Computed values

Within vdW-DF-cx, Fe4AsPCl2 [P4mm] (spins alternating (100) planes) is found to have a calculated energy band gap of 0.00 eV.
Within GFN1-xTB (tight binding), Ga$_{2}$AlP$_{3}$ (gallium aluminum phosphide) [Imm2, orthorhombic] (under +4.5% shear between [001] and [100]) is found to have a strain energy per atom of 6.955 meV per atom and a stress in shear of 2.252 GPa.
β-trisilicon tetranitride (P = 5 GPa) was studied in PBEsol, where its lowest zone-center optical phonon frequency (negative if imaginary) equals 169.9 cm-1.
Zn$_{2}$Ga$_{2}$C$_{3}$ (zinc gallium carbide) [R3m, rhombohedral] was studied in PET-OMat-S (machine-learned potential) (remark: without LO-TO splitting), where its highest Γ-point phonon frequency equals 577 cm-1.
Within PBEsol, Hf$_{2}$TaGeO$_{8}$ [Pmm2, orthorhombic] (P = 1.5 GPa) is found to have a V/N of 10.6 Å³/atom.
Within r2SCAN, AuSbTe2 [R3m] is found to have a DOS near E$_{F}$ (about ±0.2 eV) of 0.526 states/eV per atom and an average Fermi velocity of 9.156 10⁵ m/s.
Within rev-vdW-DF2, Ge$_{2}$SbScTe$_{5}$ [P3m1, trigonal] (under uniaxial strain of +2% in the [1$\bar{1}$00] direction, other dimensions fixed) is found to have a m$_{h}$* (harmonic average over directions) of 0.163 mₑ, a strain energy per atom of 2.515 meV per atom and a stress along the uniaxial loading direction (positive for tension) of 1.259 GPa.
Sc$_{2}$MgCdAl$_{2}$O$_{8}$ [Pm, monoclinic] was studied in MACE-MPA-0 (machine-learned potential) (remark: without LO-TO splitting), where its highest Γ-point phonon frequency equals 672 cm-1.